DFT results

r²SCAN gives WC-type HfS (P-6m2) a mean atomic volume of 17 Å³/atom.

HSE06 gives NbZr₅C₅ (C2/m) a mean atomic volume of 14 Å³/atom.